Computed values

[r2SCAN meta-GGA] amorphous In-Ga-Zn oxide (In:Ga:Zn = 4:1:1), Ga atom (bonded to 5 O; 2.38 Å from the defect) at an O vacancy holding two H (charge +2; as one H on metal and a hydroxyl; the missing O was bonded to 3 In; nearest metals In at 2.1 Å, In at 2.1 Å, In at 2.2 Å, In at 3.0 Å and In at 3.5 Å) (remark: such values missed their lab check; a learned potential made the glass; the structure isn't a minimum in HSE06): quadrupole coupling C_Q of ⁷¹Ga = 12.3 MHz, field-gradient asymmetry η = 0.27
[PBEsol on HSE06 geometries] wurtzite GaN (#186), pair made of arsenic on the nitrogen site and cadmium on the gallium site, charge 0, spin 1/2, about Cs symmetry, nucleus: As with 3 Ga at 2.27 to 2.28 Å and 1 Cd at 2.47 Å, part of the defect and with the most spin (remark: the isotropic part lacks core polarization; in a test radical the isotropic part was over 25% off the all-electron value): isotropic ⁷⁵As hyperfine coupling a = 39.8 MHz, axial ⁷⁵As hyperfine coupling b (A∥ = a + 2b) = 163 MHz
[HSE06 hybrid DFT] an O vacancy near the interface of orthorhombic HfO2(100) on amorphous Al2O3, 2.1 Å into the orthorhombic HfO2 from interface 2, at a site bonded to 3 Hf (remark: one site in one model): net spin moment (charge state +2) = 0.00 μB, shortest distance across the vacancy, Hf-Hf (charge state +2) = 3.79 Å
[PBEsol ΔSCF on r2SCAN+rVV10 geometries] bare Si0.5Ge0.5(100) in the p(2×2) buckled-dimer reconstruction, C atom (in CH3; bonded to 3 H, and to Si of the surface) of reacted AlMe2Cl (split into CH3AlCl (on Ge and Si) and CH3 (on Si)), coverage 0.82 per nm² (remark: not checked against measurements; one random arrangement of the alloy; other products may be lower): core-level C 1s binding-energy shift (relative to C bonded to 3 H and Al in gaseous AlMe2Cl) = -1.17 eV
[HSE06-D3(BJ)//r2SCAN+rVV10] α-cristobalite SiO2(101) slab with 4.9 single Si–OH groups per square nanometer of surface, reaction O-GaEt(OH)* + H2O → O-Ga(OH)2* + C2H6 (co-reactant's ligand exchange; following O-H* + GaEt3 → O-GaEt2* + C2H6 and then O-GaEt2* + H2O → O-GaEt(OH)* + C2H6; the grafted Ga is bonded to one O and one OH of the surface), 1.63 nm² cell (remark: r2SCAN+rVV10 missed its lab check on barriers; a higher saddle may lie on the way): activation barrier (from the adsorbed state) = 1.97 eV, transition-state energy (relative to the separated reactants) = 0.97 eV, reverse barrier (from an intermediate) = 1.85 eV
[PBEsol on HSE06 geometries] monoclinic HfO2, pair made of silicon on the hafnium site and tungsten on the hafnium site, charge +1, spin 1/2, about C1 symmetry, nucleus: W with 7 O at 1.91 to 2.22 Å, part of the defect and with the most spin (remark: transition-metal guests' couplings missed their lab check; much of the isotropic part may be the PAW potential's error; the PAW potential made test molecules' isotropic parts too large; the orbital term is left out, and may be large; the isotropic part lacks core polarization): isotropic ¹⁸³W hyperfine coupling a = -110 MHz
[r2SCAN+rVV10 on rev-vdW-DF2 geometries] clean Ir(111) single-crystal surface, ordered monolayer of the phosphonic acid C11H26NO3P (R-PO(OH)2 → RPO3H* + ½ H2, R = 11-aminoundecyl), 5.24 molecules per nm², 1 per cell (remark: not checked against measurements; a thicker slab probably binds a little more strongly): reaction energy per molecule (from the uncoated surface and the gas, negative if favourable) = -2.41 eV
[HSE06 hybrid DFT] Si dangling bond (backed by two O and one Si) with Sb in place of the Si near the interface of SiO2 on Si0.75Ge0.25(110) strained to Si, 1.4 Å into the amorphous SiO2 from interface 1 (remark: one site in one model; not checked against measurements): passivation reaction energy (negative if exothermic) exchanging atoms with rhombohedral Sb and Si (Fermi level at mid-gap of Si0.75Ge0.25) = 1.16 eV
[r2SCAN meta-GGA] a-In–Ga–Zn–O with cation ratio In:Ga:Zn = 10:1:1, In atom (bonded to 5 O at 2.13 to 2.30 Å), defect-free, quenched sample 6 (remark: such values missed their lab check, which had only other elements; a learned potential made the glass): quadrupole coupling C_Q of ¹¹⁵In = 191 MHz, field-gradient asymmetry η = 0.58
[HSE06 on r2SCAN+rVV10 geometries] a free-standing (100) film of 6 cation layers cut from cubic (Fm-3m) ZrO2, with 1 H2O taken up on each face per 26 Å² cell (remark: not checked against measurements; the film left that phase as it relaxed, and what it became depends on the search; sensitive to the arrangement of H): magnitude of the difference between its faces' vacuum levels = 0.00 eV
[PBEsol (partly with r2SCAN force constants) + T-matrix and Boltzmann transport] zinc-blende ZnTe, magnesium on the zinc site, neutral (remark: the same calculation in r2SCAN missed its lab check; the change in the bonds probably reaches beyond the atoms calculated): lattice thermal conductivity at 300 K (1e17 defects/cm³) = 21.6 W/(m K), lattice thermal conductivity at 300 K (1e18 defects/cm³) = 21.6 W/(m K), lattice thermal conductivity at 300 K (1e19 defects/cm³) = 21.1 W/(m K), lattice thermal conductivity at 300 K (1e20 defects/cm³) = 17.7 W/(m K), lattice thermal conductivity at 300 K (1e21 defects/cm³) = 8.88 W/(m K)
[PBEsol on HSE06 geometries] HfZrO4 (Pc), Y on Zr's site next to interstitial H, polar orthorhombic phase, Hf and Zr in alternate (001) planes, charge -1, spin 1/2, about C1 symmetry, nucleus: Y with 7 O at 2.15 to 2.36 Å and 1 H at 2.69 Å, part of the defect, 5.09 Å from the atom with the most spin (remark: hardly checked against measurements for such a metal; this charge is never the stable one; the isotropic part lacks core polarization): isotropic ⁸⁹Y hyperfine coupling a = 0.79 MHz, axial ⁸⁹Y hyperfine coupling b (A∥ = a + 2b) = -0.11 MHz
[LAK on r2SCAN geometries] amorphous In2O3, In atom (bonded to 6 O; 3.72 Å from the defect) at an O vacancy with one H 2.6 Å away (charge -1; as H on metal; the missing O was bonded to 4 In; the metals nearest to the vacant site are In at 1.8 Å, In at 2.1 Å, In at 2.3 Å, In at 3.0 Å and In at 3.9 Å) (remark: such values missed their lab check, which had only other elements; a learned potential made the glass; it may ionize in a larger cell; metals trap two of the electrons, and in HSE06 such forms are almost never as stable as charge +1): quadrupole coupling C_Q of ¹¹⁵In = 200 MHz
[HSE06 hybrid DFT] zircon-type HfSiO4, pair made of lanthanum on the hafnium site and a silicon antisite on the hafnium site, in its lowest form at each charge (remark: the supercell may bias an open shell's anisotropy; it may have changed its form; not checked against measurements): transition level above the valence band top at -2% biaxial strain in the (001) plane (-1/-2) = 6.052 eV
[G0W0@ωB97X-D3(BJ)//ωB97X-D3(BJ)] gaseous ZnCl(OCH2CF3), name: chloro(2,2,2-trifluoroethoxo)zinc (remark: not checked against measurements): binding energy of occupied level 8 (counted from the highest, with levels of like energy grouped) = 15.7 eV, binding energy of occupied level 9 (counted from the highest, with levels of like energy grouped) = 16.3 eV, binding energy of occupied level 10 (counted from the highest, with levels of like energy grouped) = 16.7 eV, binding energy of occupied level 11 (counted from the highest, with levels of like energy grouped) = 17.4 eV, binding energy of occupied level 12 (counted from the highest, with levels of like energy grouped) = 18.3 eV, binding energy of occupied level 13 (counted from the highest, with levels of like energy grouped) = 18.6 eV
[RPBE//rev-vdW-DF2] the reaction SiH4* → SiH3* + H* on Ru(0001) precovered with 3.1 Me-amd per nm², 1.59 nm² cell, Me-amd: N,N'-dimethylacetamidinate: reverse activation barrier from the separately adsorbed products = 1.12 eV
[optB86b-vdW on r2SCAN geometries] Hf (#194), nickel diffusing by the vacancy mechanism, on Hf's site, paired with a vacancy of Hf (remark: the same calculation in r2SCAN missed its lab check on differences between solutes): activation energy of diffusion with equilibrium vacancies = 2.90 eV, activation energy of diffusion at a fixed vacancy concentration = 0.58 eV
[r2SCAN molecular dynamics] fluorinated α-Al2O3 (0001) surface bearing 15.3 bridging F atoms/nm², recoil ejection of F from the surface, kick 25° from the outward normal at a random open azimuth to the F atom, which has 2 F-Al bonds to the surface and is outermost, 1.37 nm² cell at 0 K, one trajectory after a recoil of 9.549 eV: magnetic moment within the F's atomic spheres (at 67.68 fs) = 0.47 μB
[HSE06 hybrid DFT] cubic Dy2O3, chlorine interstitial defect (remark: this charge state isn't settled): distance from the Cl atom to its nearest neighbour, O (charge +3) = 1.59 Å, distance from the Cl atom to its nearest neighbour, O (charge +2) = 1.67 Å
[DD-PBE0 on HSE06 geometries] beta-Ga2O3 (C2/m), Ge on Ga's site next to interstitial O, charge 0, spin 1/2, on the Ga site with 4 O at a mean 1.84 Å, about C1 symmetry, nucleus: Ga with 4 O at 1.83 to 1.86 Å, 2.64 Å from the atom with the most spin (remark: this charge is never the stable one): quadrupole coupling eQVzz/h of ⁶⁹Ga = 25.5 MHz, net spin on the atom (in its Voronoi cell) = -0.005 electrons
[PBEsol at r2SCAN's lattice] diamond cubic Si (#227), pair made of arsenic at a substitutional site and sulfur at a substitutional site, charge 0, Cs but nearly C3v symmetry: mean distance from S to 3 Si neighbours (for the defect's S, 64-site cell, one k-point) = 2.296 Å
[RPBE at r2SCAN's lattice] 4H-SiC, pair made of aluminum on the silicon site and phosphorus on the silicon site, 4H polytype, charge 0, C1 symmetry: mean distance from P to 4 C neighbours (for the defect's P) = 1.818 Å
[rev-vdW-DF2] the reaction CH3CCHCCH2* → CH2CCHC* + CH3* on Co/Si-terminated CoSi2(110): C-C distance in the transition state (breaking bond) = 2.17 Å, magnitude of the transition state's imaginary frequency (rigid slab) = 305 cm-1, net Bader charge on the adsorbate in the transition state = -1.77 e, zero-point correction to the forward barrier = -0.09 eV
[r2SCAN+rVV10 with HSE06 band edges] MgZnSe2 (#115), indium on the magnesium site, an ordered alloy (remark: a further charge may be stable; this method missed its lab check): highest stable charge = 1 e, lowest stable charge = 0.00 e
[rev-vdW-DF2] Nb(110) with adsorbed ZrCl4 and no other surface species or termination layer, coverage 0.81 per nm², intact (remark: partly dissociated, with a bond stretched by over 18%): shortest bond from adsorbate Zr to surface Nb = 2.40 Å
[r2SCAN meta-GGA] Re (#194), iron at a substitutional site: Bader charge of Fe = 0.24 e, magnetic moment of Fe = 2.27 μB, relaxation volume = -2.9 Å³, shortest Fe-Re distance = 2.71 Å
[HSE06 hybrid DFT] Ge4Se3S (#2), silicon on the selenium site, an ordered alloy, on the 2i site with 3 Ge neighbours at a mean 2.57 Å (remark: a charge may not be stable): zero phonon line (electron capture at charge -1) = 0.87 eV, relaxation energy (electron capture at charge -1) = 0.60 eV, mean phonon energy (electron capture at charge -1) = 11 meV, lower bound on the Huang Rhys factor (electron capture at charge -1) = 52.0, classical barrier to nonradiative capture (electron capture at charge -1) = 0.03 eV
[DD-PBE0] interstitial O in amorphous Ga-Zn oxide (Ga:Zn = 1:2) (remark: a learned potential made the glass; not checked against measurements; it may sooner change its charge at most sites; a lower hop is often missed): standard deviation over sites of the lowest single-hop barrier (charge 0, the O-O bond passes to another pair of O) = 0.36 eV
[r2SCAN meta-GGA] MgO (Fm-3m), B on Mg's site next to Sc on Mg's site, in its lowest form at each charge (remark: not checked against measurements): lowest principal value of the elastic dipole (positive if it expands the crystal) (charge +2, Fermi level at the valence band top) = 6.5 eV, middle principal value of the elastic dipole (positive if it expands the crystal) (charge +2, Fermi level at the valence band top) = 6.5 eV, highest principal value of the elastic dipole (positive if it expands the crystal) (charge +2, Fermi level at the valence band top) = 12.5 eV
[DFT-LDA] m-ZrO2 (P21/c) with 1.56% S on the anion sublattice, stress-free, Zr32O63S cell: mean static permittivity (at fixed strain) = 20.3, lowest principal static permittivity (at fixed strain) = 16.5, middle principal static permittivity (at fixed strain) = 21.0, highest principal static permittivity (at fixed strain) = 23.4
[ωB97X-D3(BJ)] the transition state of the gas-phase oxidative addition NiCl2 + CH4 → NiH(CH3)Cl2, triplet path: magnitude of the imaginary frequency = 242 cm-1, total Hirshfeld charge on the first reactant's atoms = -0.17 e, net spin population on the first reactant's atoms = 1.41
[r2SCAN meta-GGA] Zn2SnO4 (P4122) with Ge replacing 6.25% of the Zn atoms, i.e. 1.5×10²¹ Ge atoms per cm³, periodic array of neutral dopants, site beside 4 O, at the undoped r2SCAN lattice, site symmetry 2, no spin-orbit coupling (remark: not checked against measurements; another form is close in energy, and other methods may prefer it): calculated mean energy of the Ge s level in the gap (above the valence band edge) = 1.76 eV, calculated bottom of the Ge s level in the gap (above the valence band edge) = 1.65 eV, calculated top of the Ge s level in the gap (above the valence band edge) = 1.82 eV, filling of the Ge s level in the gap = 100 %, share on Ge of the Ge s level in the gap = 28 %